Computed values

Ti4SnBi (C2/m) | r2SCAN | Ti-site μ_spin magnitude (incl. SOC): 0.29 μB | net spin magnetic moment including spin–orbit interaction: 1.35 μB per formula unit
LaHfCo6B4 (No. 47) | r2SCAN | Co-site μ_spin magnitude (incl. SOC): 0.63 μB
Tl3Ba2NpS6 (No. 12) | r2SCAN+rVV10 | Np-site μ_spin magnitude (incl. SOC): 2.18 μB
PbFe2Cl8 (No. 12) | r2SCAN+U+rVV10 | Fe-site μ_spin magnitude (incl. SOC): 3.87 μB | Cl-site μ_spin magnitude (incl. SOC): 0.14 μB
FrCoAlF6 (Imma) | r2SCAN+U | Co-site μ_spin magnitude (incl. SOC): 2.63 μB
RhPd6Pt12 (No. 148) | r2SCAN | Rh-site μ_spin magnitude (incl. SOC): 1.12 μB | Pd-site μ_spin magnitude (incl. SOC): 0.23 μB | Pt-site μ_spin magnitude (incl. SOC): 0.23 μB | net spin magnetic moment including spin–orbit interaction: 5.11 μB per formula unit
V2Pt9Al (No. 123) | r2SCAN | V-site μ_spin magnitude (incl. SOC): 1.46 μB
GeVTe4 (No. 36) | r2SCAN+rVV10 | V-site μ_spin magnitude (incl. SOC): 1.62 μB
KFeTeO6 (No. 149) | r2SCAN+U | Fe-site μ_spin magnitude (incl. SOC): 2.76 μB | net spin magnetic moment including spin–orbit interaction: 3.00 μB per formula unit
Cs2UIBr5 (No. 107) | r2SCAN+U | U-site μ_spin magnitude (incl. SOC): 1.84 μB | net spin magnetic moment including spin–orbit interaction: 1.90 μB per formula unit
HfCoRu2B (No. 123) | r2SCAN | Co-site μ_spin magnitude (incl. SOC): 1.23 μB
Sr10Cu5W4MoO30 (No. 87) | r2SCAN+U | Cu-site μ_spin magnitude (incl. SOC): 0.73 μB